## YTe (yttrium monotelluride) (P6₃/mmc)
r²SCAN results
remark: doubtful
density of states within about 0.2 eV of the Fermi energy: 0.433 states/eV per atom

## Ba₂ZnGa (Imm2)
GGA-PBEsol results
remark: doubtful
density of states within about 0.2 eV of the Fermi energy: 0.716 states/eV per atom

## CaYCo₂Ga (Imm2)
DFT-LDA results
density of states within about 0.2 eV of the Fermi energy: 0.859 states/eV per atom

## CaAgAs (I41md)
WC results
density of states within about 0.2 eV of the Fermi energy: 0.283 states/eV per atom
structural energy difference relative to the P63mc form: 125.0 meV atom⁻¹

## Pd4Ni3Sn2 (C2/m)
GGA-PBEsol results
density of states within about 0.2 eV of the Fermi energy: 0.792 states/eV per atom

## β-niobium subcarbide (P-31m), at 9 GPa
r²SCAN results
density of states within about 0.2 eV of the Fermi energy: 0.392 states/eV per atom

## La₂RhNiB₂N₂ (P-4m2)
SCAN results
density of states within about 0.2 eV of the Fermi energy: 0.273 states/eV per atom

## CoZn (Pmmn)
r²SCAN results
density of states within about 0.2 eV of the Fermi energy: 0.682 states/eV per atom
mean Fermi speed: 3.389 10⁵ m/s
spin polarization near the Fermi level: -59.18 %
largest local magnetic moment (spin contribution): 1.717 μB

## Hf₂S (dihafnium sulfide) (P6₃/mmc), +2.25% shear strain between [0001] and [11-20]
WC results
remark: doubtful
density of states within about 0.2 eV of the Fermi energy: 0.474 states/eV per atom

## HfFeCoIn (F-43m), on the lattice of TiFeCoIn
DFT-LDA results
density of states within about 0.2 eV of the Fermi energy: 0.226 states/eV per atom
mean Fermi speed: 2.740 10⁵ m/s
largest local magnetic moment (spin contribution): 0.000 μB

## hexagonal tantalum diboride, +3% biaxial strain in the (10-10) plane
MS2 results
density of states within about 0.2 eV of the Fermi energy: 0.359 states/eV per atom
mean Fermi speed: 8.286 10⁵ m/s
energy relative to the unstrained structure: 31.26 meV atom⁻¹
half-trace of the in-plane stress tensor (compression negative): 17.49 GPa

## Pt₂AuSn₄ (R-3m), +2% biaxial strain in the (0001) plane
r²SCAN results
density of states within about 0.2 eV of the Fermi energy: 0.316 states/eV per atom
energy relative to the unstrained structure: 10.05 meV atom⁻¹
half-trace of the in-plane stress tensor (compression negative): 3.523 GPa

## ScTiNi₄Al₂ (P-6m2)
r²SCAN results
density of states within about 0.2 eV of the Fermi energy: 0.782 states/eV per atom
Hill shear modulus: 53.52 GPa
VRH Young's modulus: 143.0 GPa
C11: 241.7 GPa
C12: 108.0 GPa
C13: 100.3 GPa

## Pd6Cu2B (Fm-3m), +2% biaxial strain in the (001) plane
OFR2 results
density of states within about 0.2 eV of the Fermi energy: 0.557 states/eV per atom

## 1T-palladium diselenide, +1.2% uniaxial strain along [0001]
HSE12s results
density of states within about 0.2 eV of the Fermi energy: 0.295 states/eV per atom
mean Fermi speed: 4.804 10⁵ m/s

## URuGa (P-62m), +0.75% uniaxial strain along [0001]
GGA-PBEsol results
density of states within about 0.2 eV of the Fermi energy: 1.791 states/eV per atom
spin polarization near the Fermi level: 51.33 %
largest local magnetic moment (spin contribution): 1.297 μB
energy relative to the unstrained structure: 0.179 meV atom⁻¹
axial stress under uniaxial loading (tensile positive): 0.814 GPa

## CaAuIn3 (I4mm)
GGA-PBEsol results
density of states within about 0.2 eV of the Fermi energy: 0.322 states/eV per atom

## RuNi₃SiGe (P-6m2)
HSE results
density of states within about 0.2 eV of the Fermi energy: 0.393 states/eV per atom

## MnCu₂Ga (Fm-3m), started as I4/mmm
r²SCAN results
density of states within about 0.2 eV of the Fermi energy: 0.308 states/eV per atom
mean Fermi speed: 8.299 10⁵ m/s
spin polarization near the Fermi level: -10.63 %
Hill shear modulus: 37.38 GPa
VRH Young's modulus: 102.1 GPa
C11: 135.9 GPa

## MgLaIrGe₂ (I-4m2), +3.6% uniaxial strain along [001], other dimensions held
HSE results
density of states within about 0.2 eV of the Fermi energy: 0.323 states/eV per atom
energy relative to the unstrained structure: 14.38 meV atom⁻¹
axial stress under uniaxial loading (tensile positive): 6.231 GPa

## B1 zinc telluride
AM05 results
density of states within about 0.2 eV of the Fermi energy: 0.508 states/eV per atom
mean Fermi speed: 6.615 10⁵ m/s

## TiPdGe (P-62m), +0.8% uniaxial strain along [0001]
vdW-DF3-opt2 results
density of states within about 0.2 eV of the Fermi energy: 0.533 states/eV per atom
energy relative to the unstrained structure: 0.371 meV atom⁻¹
axial stress under uniaxial loading (tensile positive): 0.743 GPa

## LaCuGe (P-6m2), +1.5% biaxial strain in the (0001) plane, other dimensions held
WC results
density of states within about 0.2 eV of the Fermi energy: 0.668 states/eV per atom
mean Fermi speed: 2.541 10⁵ m/s
energy relative to the unstrained structure: 6.628 meV atom⁻¹
half-trace of the in-plane stress tensor (compression negative): 3.174 GPa

## ZrNi2Si2 (I4/mmm), +2% biaxial strain in the (001) plane, other dimensions held
r²SCAN results
density of states within about 0.2 eV of the Fermi energy: 0.532 states/eV per atom
energy relative to the unstrained structure: 12.55 meV atom⁻¹
half-trace of the in-plane stress tensor (compression negative): 7.108 GPa